{"formula": "Bi2RuFeO6", "sg": "R3", "case": "-1.2% biaxial strain in the (0001) plane", "xc": "GGA-PBEsol", "magnetic moment [μB/atom]": 0.39}
{"formula": "orthorhombic CoZnSiO4", "sg": "Imma", "case": "+2% biaxial strain in the (100) plane", "xc": "GGA-PBEsol", "magnetic moment [μB/atom]": 0.00}
{"formula": "tetragonal SrFeNO2", "sg": "P4/mmm", "case": "+2% biaxial strain in the (001) plane", "xc": "r2SCAN meta-GGA", "magnetic moment [μB/atom]": 0.50}
{"formula": "corundum V2O3", "xc": "GGA-PBE", "magnetic moment [μB/atom]": 0.44}
{"formula": "CdCl2-type NiCl2", "sg": "R-3m", "case": "-1% biaxial strain in the (0001) plane", "xc": "r2SCAN meta-GGA", "magnetic moment [μB/atom]": 0.67}
{"formula": "calcite-type MnCO3", "xc": "revPBE", "magnetic moment [μB/atom]": 0.00}
{"formula": "trigonal CrHf4NbN6", "sg": "P-3m1", "xc": "DFT-LDA", "magnetic moment [μB/atom]": 0.15}
{"formula": "monoclinic KFeTe2", "sg": "C2/c", "case": "+3% biaxial strain in the (010) plane", "xc": "GGA-PBE", "magnetic moment [μB/atom]": 0.00}
{"formula": "alpha-MnTe", "sg": "P63/mmc", "case": "+1% uniaxial strain along [1-100]", "xc": "GGA-PBE", "magnetic moment [μB/atom]": 0.00}
{"formula": "orthorhombic RuIr2VO8", "sg": "Cmm2", "xc": "GGA-PBEsol", "magnetic moment [μB/atom]": 0.05}
{"formula": "trigonal NaLi2Mn6O12", "sg": "P-3", "xc": "r2SCAN meta-GGA", "magnetic moment [μB/atom]": 1.00}
{"formula": "monoclinic LiVP3O10H", "sg": "C2", "xc": "GGA-PBEsol", "magnetic moment [μB/atom]": 0.12}
{"formula": "Pb5TiV4O15", "sg": "Cmm2", "xc": "r2SCAN meta-GGA", "magnetic moment [μB/atom]": 0.00}
{"formula": "hexagonal FeNbSe4", "sg": "P-6m2", "case": "+1.2% biaxial strain in the (0001) plane", "xc": "rev-vdW-DF2", "magnetic moment [μB/atom]": 0.26}
{"formula": "Ni", "sg": "Fm-3m", "xc": "r2SCAN meta-GGA", "magnetic moment [μB/atom]": 0.73, "observed": "saturation moment per atom 0.6 μB (bulk value)"}
{"formula": "Be2MnV2O6", "sg": "Pnnm", "xc": "PBE+U", "magnetic moment [μB/atom]": 0.82}
{"formula": "cubic MnCoSn2", "sg": "Fm-3m", "case": "-2.4% biaxial strain in the (111) plane", "xc": "GGA-PBEsol", "remark": "not the ground state", "magnetic moment [μB/atom]": 0.06}
{"formula": "TbAl4", "sg": "Imma", "case": "-3% biaxial strain in the (001) plane", "xc": "GGA-PBEsol", "magnetic moment [μB/atom]": 1.16}
{"formula": "Sr2TiMnO6", "sg": "P4/mmm", "xc": "r2SCAN meta-GGA", "remark": "not the ground state", "magnetic moment [μB/atom]": 0.30}
{"formula": "monoclinic NiIrCl6", "sg": "C2", "case": "-4.5% uniaxial strain along [100], other dimensions held", "xc": "DFT-LDA", "magnetic moment [μB/atom]": 0.13}
{"formula": "monoclinic V2WTiO8", "sg": "Pm", "xc": "LDA+U", "magnetic moment [μB/atom]": 0.28}
{"formula": "orthorhombic Ba3MnP3", "sg": "Cmce", "xc": "GGA-PBE", "magnetic moment [μB/atom]": 0.57}
{"formula": "orthorhombic BVSe4", "sg": "Cmmm", "case": "at 15 GPa", "xc": "GGA-PBEsol", "magnetic moment [μB/atom]": 0.06}
{"formula": "cubic Fe5Pt3", "sg": "Im-3m", "case": "on the lattice of Fe5Ni3", "xc": "GGA-PBE", "magnetic moment [μB/atom]": 1.86}